amorphous InGaZnO_x (In/Ga/Zn molar ratio 3/1/2), O atom (neighbours Ga at 1.93 Å (which has 5 O), In at 2.18 Å (6 O), In at 2.20 Å (6 O), In at 2.23 Å (5 O); 3.97 Å from the defect) at an O vacancy with one H 2.0 Å away (charge -1; as H on metal; the missing O was bonded to 3 In; the metals nearest to the vacant site are In at 1.7 Å, In at 1.7 Å, In at 2.2 Å, Ga at 3.6 Å and Ga at 3.6 Å) by HSE06 on r²SCAN geometries (remark: such values missed their lab check; a learned potential made the glass; metals trap two of the electrons, and in HSE06 such forms are almost never as stable as charge +1) => ¹⁷O C_Q -3.19 MHz, quadrupolar asymmetry 0.51
O vacancy with added H and OH near the interface of nitrided SiO2 on the polar faces of 4H-SiC, depth 0.9 Å in the nitrided amorphous SiO$_{2}$ from interface 1 with the Si-face (0001) 4H-SiC by TASK (remark: one site in one model; one charge is only metastable; a lower structure may be missing; its rebonding leaves an atom further out short of a bond; the defect moves or rebonds away from this site; the same calculation in HSE06 missed its lab check) => Fermi level above the 4H-SiC VBM at which charge states +1 and 0 have equal formation energy -0.77 eV
hydroxylated ZnO(10$\bar{1}$0) surface of wurtzite with 3.0 terminal OH, 3.0 bridging OH and 3.0 H$_{2}$O molecules per nm², Cl atom (in Cl3Zr; bonded to Zr; accepting an H bond from O; one of 3 alike) of the adsorbed product of the step O-H* + ZrCl4 → O-ZrCl3* + HCl, θ = 0.75 nm⁻² by PBEsol ΔSCF on r²SCAN+rVV10 geometries (remark: not checked against measurements; the product may have lower forms) => E$_{B}$(Cl 2p3/2) − E$_{B}$(Cl 2p3/2, Cl bonded to Zr in ZrCl$_{4}$ gas) -3.03 eV
bare rutile SnO2(110), ordered monolayer of the phosphonic acid C7H9O3P (R-PO(OH)2 → RPO3H* + H*, R = benzyl, H* on a surface anion) by optB88-vdW on rev-vdW-DF2 geometries (remark: this kind of calculation missed its lab check; sensitive to the slab's thickness; at one density or more, not every molecule is bonded to the surface; at one density or more, a proton has passed between the heads, so the equation gives their average form; at one density or more, protons moved, so the layer isn't quite the equation's product) => most favourable monolayer density in terms of energy per molecule (of 2.33, 3.11 and 4.66) 2.33 molecules/nm²
HfO$_{2}$ (Pca2$_{1}$, orthorhombic), Ti substituting for Hf, charge +2, spin 1, about C1 symmetry, nucleus: O with 2 Hf at 2.17 to 2.28 Å, 1 Ti at 2.25 Å and 1 O at 2.49 Å, with the most spin by HSE06 (remark: a lower, rearranged state exists; the electron may be partly the host's own) => isotropic ¹⁷O HFCC -24.2 MHz, ¹⁷O dipolar hyperfine coupling T (A∥ = a$_{iso}$ + 2T) -63.1 MHz, ¹⁷O nuclear quadrupole coupling e²Qq/h -14.0 MHz, η$_{EFG}$ 0.10, spin density integrated over the atom's Voronoi cell 0.850 electrons, net s-electron spin within the atom's projector augmented-wave sphere 0.012 electrons
amorphous InGaZnO_x (In/Ga/Zn molar ratio 2/1/1), O atom (bonded to 3 In and 1 Ga; 3.45 Å from the defect) at an O vacancy (charge +2; the missing O was bonded to 1 In, 2 Ga and 1 Zn; nearest metals In at 1.9 Å, Ga at 2.2 Å, Zn at 2.2 Å, Ga at 2.3 Å and Zn at 2.9 Å) by r2SCAN (remark: such values missed their lab check; a learned potential made the glass) => ¹⁷O C_Q -2.00 MHz, quadrupolar asymmetry 0.74
SiMe3F adsorbed on bare monoclinic ZrO2(-111), associative (non-dissociative) adsorption at 0.75 nm⁻² by r²SCAN+rVV10 (remark: at best metastable, as a reacted form is lower in r2SCAN+rVV10) => adsorption-induced deformation energy of the surface 0.17 eV, adsorbate preparation energy 0.09 eV, adsorbate-slab interaction energy, excluding deformation energies -1.31 eV, ΔE$_{c}$,nl on adsorption (nonlocal dispersion term) -0.41 eV
W/IrO$_{2}$(110) (single adatom, bare surface), no reaction with the surface by r²SCAN+rVV10 (remark: this method missed its lab check; may include a change of the surface itself; rests on an intact structure that is metastable against reacting with the surface; the thin slab distorts) => adatom binding energy E$_{b}$, free-atom reference (positive = bound) 6.88 eV
Ru (P6$_{3}$/mmc, hexagonal), (0001) cleavage with Co replacing Ru atoms at the fracture plane, Co areal density 7.9 nm⁻², i.e. 1 per 2 in-plane primitive cells, uncharged cell, interlayer spacing 2.13 Å at the cut by r2SCAN => traction at a rigid opening displacement of 2.2 Å 6.86 GPa
hafnon (HfSiO$_{4}$), Ti substituting for Hf neighboring Al substituting for Si, charge +1, spin 1, about C1 symmetry, nucleus: Al with 4 O at 1.69 to 1.80 Å, part of the defect, 1.8 Å from the atom with the most spin by HSE06 (remark: the isotropic part lacks core polarization) => ²⁷Al principal hyperfine constant A$_{ii}$ (smallest in magnitude) -19.8 MHz, principal ²⁷Al hyperfine coupling of second-largest magnitude -21.5 MHz, principal ²⁷Al hyperfine coupling of largest magnitude -22.4 MHz
rutile TiO$_{2}$ (P4$_{2}$/mnm, tetragonal), Pt substituting for Ti, spin-polarized, total moment 1 μB at charge state +1 and 0 μB at charge state 0 by HSE06 + one-dimensional multiphonon theory (remark: depends on the cell's size; the host also self-traps holes; near or past the s-wave limit, so it only shows fast capture; such values missed their lab check badly, and real capture can be far faster) => direct multiphonon-emission cross section for valence-band hole capture at 300 K, q = 0 2.4e-14 cm², direct multiphonon-emission cross section for valence-band hole capture at 150 K, q = 0 3.6e-14 cm², direct multiphonon-emission cross section for valence-band hole capture at 450 K, q = 0 1.8e-14 cm², C$_{p}$ (300 K, direct multiphonon capture, defect charge q = 0 before capture) 1.7e-07 cm³/s, apparent activation energy E$_{σ}$ for hole capture at charge 0, from the cross-section near 300 K -0.02 eV
the reaction HCOOH* → COOH* + H* on Ir(111) precovered with 2.5 Me-amd per nm², 1.61 nm² cell, Me-amd: N,N'-dimethylacetamidinate by harmonic transition-state theory on r²SCAN+rVV10//rev-vdW-DF2 (remark: the same calculation in rev-vdW-DF2 missed its lab check on clean surfaces' barriers) => log10(k$_{f}$/s⁻¹) at 200 °C 5.8, log10(k$_{f}$/s⁻¹) at 300 °C 6.8, log10(k$_{f}$/s⁻¹) at 400 °C 7.4, 300 °C reverse rate constant per site at unit coverages, log10(k/s⁻¹) 0.8
Al$_{3}$Ru$_{2}$ (I4/mmm, tetragonal), niobium impurity atoms dissolved, rich limits from the elemental reference phases or the onset of spontaneous vacancy formation, neglecting secondary compound phases by PBEsol on r²SCAN geometries (remark: the same calculation in r2SCAN missed its lab check; this route is in doubt) => Q (V_Ru mechanism, equilibrium, Ru-rich, from the most stable site) 8.05 eV, equilibrium activation energy for diffusion by the Al vacancy mechanism, relative to its most stable site (Ru-rich limit) 3.14 eV, equilibrium activation energy for diffusion by the Ru vacancy mechanism, relative to its most stable site (Al-rich limit) 3.73 eV, Q (V_Al mechanism, equilibrium, Al-rich, from the most stable site) 4.41 eV
Sb substituting for one Si atom at a depth of 2.1 Å in Sc-terminated ScSi(010), setting with b > a > c by r²SCAN+rVV10 on rescaled rev-vdW-DF2 geometries (remark: the same calculation in rev-vdW-DF2 missed its lab check on pure metals; reference state: run without spin, though it may be magnetic) => impurity segregation energy, E(this site) − E(same site type 5.4 Å deep) -0.03 eV
amorphous ternary oxide containing indium and gallium in a mole ratio of 2 to 1, Ga atom (bonded to 4 O at 1.83 to 1.89 Å), undefected host, quenched structure no. 7 by HSE06 on r²SCAN geometries (remark: such values missed their lab check; a learned potential made the glass; the sign means little, as η is near 1) => ⁷¹Ga QCC (C_Q) 14.0 MHz
amorphous ternary oxide containing indium and gallium in a mole ratio of 1 to 1, O atom (bonded to 2 In and 1 Ga at 1.81 to 2.17 Å), undefected host, quenched structure no. 8 by r2SCAN (remark: such values missed their lab check; a learned potential made the glass; the sign means little, as η is near 1) => ¹⁷O C_Q 2.62 MHz, quadrupolar asymmetry 0.93
reaction Hf(NH3)Cp2* → Hf(NH3)(Cp)* + (Cp)* on Hf/N-terminated HfN(100) by optB88-vdW//rev-vdW-DF2 (remark: this method puts whole depositions too far uphill) => surface reaction energy ΔE, each adsorbate in its own cell 0.14 eV
bare Ta(110), surface Ta atom (bonded to 10 Ta, and to 2 O of the adsorbate; 0.1 Å above the adsorbate-free surface's top heavy atom) beside reacted H2O2 (split into 2 × OH (on Ta)), coverage 0.81 per nm² by r²SCAN+rVV10 (remark: other products may be lower) => shortest Ta–Ta bond length 2.81 Å, maximum Ta–Ta bond length 3.33 Å, distance from Ta to the nearest O atom of the adsorbate 2.22 Å, Ta-O bond length to adsorbate (max) 2.25 Å
Ge-Si bond breaking by H2O, with assistance from NH$_{3}$, in the water-solvated GeH(SiH$_{3}$)(OH)-SiH$_{3}$ cluster model of SiGe, with 3 extra explicit water molecules and 1 M etchant, via an associative route by PBE0-D3(BJ)/SMD//B3LYP-D4 (remark: this method missed its lab check; the change with temperature is unreliable; ωB97M-V's barriers for Ge and SiGe are far above those from measured etch rates) => log10 of the per-bond transition state theory rate in s⁻¹ at 80 °C in 1 M etchant -6.4
bare Mo(110) surface, C atom (bonded to 3 H and C) of intact adsorbed Si(nPr)(OMe)3, θ = 0.65 nm⁻² by r²SCAN+rVV10 (remark: at best metastable, as a reacted form is lower) => internuclear distance of the carbon-hydrogen bond 1.09 Å, d_C-C 1.52 Å, Δz above the uppermost heavy atom of the adsorbate-free surface 6.9 Å
Si$_{30}$B$_{8}$O$_{72}$ glass (a borosilicate with cation ratio B:Si = 4:15), reaction Si-O + HCl → Si-Cl + H-O of one molecule with one Si-O bond, before the reactant molecule is introduced, at a 1.61 Å bond chosen as representative, target Si bound to 4 O, leaving-group O shared by 2 Si with a bridging angle of 144° by r²SCAN+rVV10 (remark: the glass is a bond-switching model) => partial charge of the attacked silicon from Bader analysis 3.28 e, Bader charge of the leaving oxygen -1.63 e
Si$_{0.5}$Ge$_{0.5}$(100) decorated with OH on each dimer's Si atom and H on its Ge atom, zigzag along the row, band of the bend of GeH bonded to Ge and two Si (2 modes per cell) at the reacting site after the step O-H* + Hf(NMe2)4 → O-Hf(NMe2)3* + HNMe2, 1.2 nm² supercell by r²SCAN+rVV10 (remark: one random arrangement of the alloy; the product may have lower forms) => ω$_{harm}$ (lowest mode of the band) 556 cm-1, maximum harmonic wavenumber among the band's modes 573 cm-1
AlH3(N(CH3)3) adsorbed on Al/Ni-terminated NiAl(110) precovered with 3.0 (EtCp) per nm², 1.64 nm² surface supercell by RPBE//rev-vdW-DF2 (remark: the same calculation in rev-vdW-DF2 missed its lab check on clean surfaces) => E$_{ad}$ (negative = bound) -0.05 eV
a-InGaZnO$_{4}$ terminated by OH at an areal density of 6.9 nm⁻², band of the scissor of SiH2 bonded to N and O (one mode per cell) at the reacting site before the step O-H* + O-SiH2(NHtBu)* → (O)2SiH2* + tBuNH2 (earlier: SiH2(NHtBu)2 binds at O-H and loses NHtBu as tBuNH2), 1.2 nm² supercell by PBEsol (remark: not checked against measurements; one small patch, and a learned potential made the glass) => out-of-plane IR intensity per cell 0.8 km/mol